DFT results

## AuCs3Cl2 (#139)
r2SCAN meta-GGA results
lowest Γ-point phonon frequency excluding acoustic modes (imaginary reported as negative): 18.04 1/cm
one-third of the trace of the high-frequency dielectric tensor: 2.777
n_avg (long-wavelength limit, mean over directions): 1.667
birefringence (n_e − n_o): -0.045

## Al2InScN4 (#166), at 10 GPa
DFT (PBEsol) results
lowest Γ-point phonon frequency excluding acoustic modes (imaginary reported as negative): 126.1 1/cm
κ_L (⊥ c, 300 K): 20.91 W/(m K)

## chalcopyrite SnZnAs2, -1.6% uniaxial strain along [001]
HSE06 hybrid DFT results
lowest Γ-point phonon frequency excluding acoustic modes (imaginary reported as negative): 65.68 1/cm

## Ba3SSe2 (#71)
PET-OMAD-S (machine-learned potential) results
lowest Γ-point phonon frequency excluding acoustic modes (imaginary reported as negative): 65.58 1/cm

## Pd2YZn (#123)
HSE06 hybrid DFT results
lowest Γ-point phonon frequency excluding acoustic modes (imaginary reported as negative): 100.9 1/cm

## CsIO3 (#31)
HSE06 hybrid DFT results
lowest Γ-point phonon frequency excluding acoustic modes (imaginary reported as negative): 36.65 1/cm

## GaSc2N3 (#139), +1% biaxial strain in the (001) plane
DFT (PBEsol) results
lowest Γ-point phonon frequency excluding acoustic modes (imaginary reported as negative): -63.98 1/cm

## Ga2LiCsS4 (#82)
DFT (PBEsol) results
lowest Γ-point phonon frequency excluding acoustic modes (imaginary reported as negative): 18.32 1/cm
one-third of the trace of the high-frequency dielectric tensor: 5.082
n_avg (long-wavelength limit, mean over directions): 2.254
birefringence (n_e − n_o): -0.061